Computed values

Q: What does r2SCAN+rVV10, averaged at 300 K give for NiAs-type manganese selenide?
A: The direction-averaged hole mass is 0.37 m_e.

Q: What does r2SCAN+rVV10, averaged at 300 K give for Pb₂IBr₂Cl (Pmc2₁)?
A: The direction-averaged hole mass is 0.76 m_e.

Task: estimate the a calculation of effective masses (r2SCAN on HSE06's structure, without spin-orbit coupling) result for Mg6SbPN2 (P4/mmm).
Answer: direction-averaged hole mass 0.29 m_e, DOS effective mass of electrons mde 0.75 m_e, m*e along the lightest axis 0.29 m_e, maximum directional electron effective mass 0.30 m_e, vertical energy gap from the conduction band edge to the next band up 0.02 eV and DOS effective mass md* for holes 0.45 m_e

Q: What does r2SCAN+rVV10, averaged at 300 K give for half-Heusler ScAuSn (F-43m)?
A: The direction-averaged hole mass is 0.50 m_e.

Task: estimate the r2SCAN, averaged at 300 K result for BaGaSbO (Cmcm).
Answer: direction-averaged hole mass 0.58 m_e

Q: What does a calculation of effective masses (r2SCAN on HSE06's structure, without spin-orbit coupling) give for Cu₂HgSiS₄ (Pmn2₁)?
A: The direction-averaged hole mass is 1.21 m_e, the DOS effective mass of electrons mde is 0.22 m_e, the m*e along the lightest axis is 0.19 m_e, the maximum directional electron effective mass is 0.34 m_e, the vertical energy gap from the conduction band edge to the next band up is 0.61 eV and the DOS effective mass md* for holes is 1.48 m_e.

Task: estimate the a calculation of effective masses (r2SCAN on HSE06's structure, without spin-orbit coupling) result for BeGeN2 (I-42d).
Answer: direction-averaged hole mass 0.84 m_e, DOS effective mass of electrons mde 0.64 m_e, m*e along the lightest axis 0.32 m_e, maximum directional electron effective mass 0.42 m_e, vertical energy gap from the conduction band edge to the next band up 0.00 eV and DOS effective mass md* for holes 2.22 m_e

Task: estimate the r2SCAN, averaged at 300 K result for Ca₃GeTe₄ (R3m).
Answer: direction-averaged hole mass 0.40 m_e

Q: What does a calculation of effective masses (r2SCAN on HSE06's structure, without spin-orbit coupling) give for K₂SrNb₂O₇ (I4/mmm)?
A: The direction-averaged hole mass is 3.96 m_e, the DOS effective mass of electrons mde is 1.17 m_e, the m*e along the lightest axis is 0.32 m_e, the vertical energy gap from the conduction band edge to the next band up is 0.08 eV, the DOS effective mass md* for holes is 7.51 m_e and the smallest principal effective mass of holes is 2.71 m_e.

Task: estimate the r2SCAN+rVV10, averaged at 300 K result for AgCuI2 (I-42d).
Answer: direction-averaged hole mass 0.93 m_e

Q: What does r2SCAN, averaged at 300 K give for BaPtV₂O₈ (C2/m)?
A: The direction-averaged hole mass is 2.45 m_e.

Q: What does r2SCAN+rVV10, averaged at 300 K give for PtSnS (Pca2₁)?
A: The direction-averaged hole mass is 0.51 m_e.

Task: estimate the r2SCAN+rVV10, averaged at 300 K result for CsGeIBr₂ (P3₁).
Answer: direction-averaged hole mass 0.18 m_e

Task: estimate the r2SCAN+rVV10, averaged at 300 K result for LaI₅ (P2₁/m).
Answer: direction-averaged hole mass 0.80 m_e

Q: What does r2SCAN, averaged at 300 K give for TlIn₂Cl₃ (Cmcm)?
A: The direction-averaged hole mass is 0.47 m_e.

Q: What does r2SCAN+rVV10, averaged at 300 K give for Tl3IBr2 (Cmcm)?
A: The direction-averaged hole mass is 0.53 m_e.

Task: estimate the r2SCAN, averaged at 300 K result for Sr₃SnS₄ (R3m).
Answer: direction-averaged hole mass 0.23 m_e

Q: What does r2SCAN, averaged at 300 K give for NaMn2SbSe (P4mm)?
A: The direction-averaged hole mass is 0.44 m_e.

Q: What does r2SCAN, averaged at 300 K give for Zn₂SnGeO₆ (R3)?
A: The direction-averaged hole mass is 3.35 m_e.

Task: estimate the r2SCAN+rVV10, averaged at 300 K result for TiGeTe₆ (C2/m).
Answer: direction-averaged hole mass 0.32 m_e

Q: What does r2SCAN+rVV10, averaged at 300 K give for Sr3Cd6Sb4P2 (C2/m)?
A: The direction-averaged hole mass is 0.36 m_e.

Q: What does r2SCAN, averaged at 300 K give for thenardite-type cadmium orthosilicate?
A: The direction-averaged hole mass is 3.46 m_e.

Q: What does r2SCAN, averaged at 300 K give for BaSn₂V₂O₈ (R-3m)?
A: The direction-averaged hole mass is 2.19 m_e.

Task: estimate the r2SCAN, averaged at 300 K result for SbSeBr (Pnma).
Answer: direction-averaged hole mass 0.88 m_e